r²SCAN on r²SCAN+rVV10 geometries predicts that HfS2 (P-3m1) with Re replacing 11.1% of the Hf atoms, i.e. 1.7×10²¹ Re atoms per cm³ (neutral dopants periodically arranged in the layered bulk, cell fixed to the undoped r2SCAN+rVV10 one, spin-orbit interaction omitted) (remark: not checked against measurements) has a majority-spin Re d level center in the VB relative to the VBM of -0.13 eV, a bottom of the majority-spin Re d level in the valence band (above the valence band edge) of -0.47 eV, a rhenium d band top in the valence band, majority spin, above the valence band edge of 0.11 eV, an electron occupancy of the resonant majority-spin Re d level in the valence band of 100 % and a share on Re of the majority-spin Re d level in the valence band of 45 %.